DFT results

r2SCAN meta-GGA predicts that Yb2Cu2Al in Immm has a permittivity at 633 nm (ε1) of -14 and a permittivity at 633 nm (ε2) of 16.

r2SCAN meta-GGA gives Rh5Zn4Si in P4/mmm a resistivity times mean free path along worst axis of 25.1 ×10⁻¹⁶ Ω m².

r2SCAN meta-GGA gives LiVTe2 in C2/m a plasma frequency of 1.76 eV, a rms Fermi velocity of 2.98 ×10⁵ m/s, a resistivity times mean free path of 52.3 ×10⁻¹⁶ Ω m², a lowest plasma frequency of 1.01 eV, a highest plasma frequency of 2.09 eV and a resistivity times mean free path along best axis of 37.1 ×10⁻¹⁶ Ω m².

r2SCAN meta-GGA gives Y3Rh2PtSn3 in P-62m a resistivity times mean free path along worst axis of 32.9 ×10⁻¹⁶ Ω m².

r2SCAN meta-GGA predicts that BaMgGa in P-62m has a computed band gap of 0.00 eV.

r2SCAN meta-GGA predicts that NiIr2Sn4 in R-3m has a volume of 19.7 Å³ per atom.

r2SCAN+rVV10 predicts that C16H14CdN6 in P2_1/c has a computed band gap of 2.12 eV.

r2SCAN shifted to the HSE06 gap gives Na3Ir(NO2)6 in R-3m a refractive index at long wavelengths of 1.80, an electronic permittivity of 3.23, a refractive index at 589 nm of 1.84, a birefringence at long wavelengths of 0.233, a birefringence at 589 nm of 0.250 and a Abbe number of 24.

r2SCAN meta-GGA gives Sc4AuC2Bi in P-6m2 an elastic constant (C11) of 189 GPa, an elastic constant (C12) of 68.8 GPa, an elastic constant (C13) of 65.4 GPa, an elastic constant (C33) of 155 GPa and an elastic constant (C44) of 46.7 GPa.

r2SCAN+U+rVV10 predicts that Cs2MnSnBr6 in Fm-3m has an electrons per atom (filled shells, Cs 5p) of 6.0, a band centre from the valence band top (filled shells, Cs 5p) of -7.88 eV, an electrons per atom (filled shells, Mn 3d) of 5.2, a band centre from the valence band top (filled shells, Mn 3d) of -3.95 eV, an electrons per atom (filled shells, Sn 5s) of 1.9 and a band centre from the valence band top (filled shells, Sn 5s) of -5.19 eV.

r2SCAN+U gives Zn(VO)2(PO4)2 in Fdd2 a hole mass (along c) of 3.6 m_e, a hole mass (along a) of 14 m_e and a hole mass (along b) of 34 m_e.

r2SCAN meta-GGA predicts that V6SiC3 in P2_1/m has an elastic constant (C11) of 421 GPa, an elastic constant (C12) of 164 GPa, an elastic constant (C13) of 151 GPa, an elastic constant (C22) of 391 GPa, an elastic constant (C23) of 169 GPa and an elastic constant (C33) of 420 GPa.